Formula	Symmetry	Functional	Result
O6 Pt1 Te1 Zn1	P4₂nm	DFT-r2SCAN	band gap E_g neglecting spin-orbit coupling (r2SCAN) 0.97 eV
Au2 Cs5 O1	Cmcm	DFT-r2SCAN	shortest Cs–O distance 2.76 angstrom; shortest Cs–Au distance 3.52 angstrom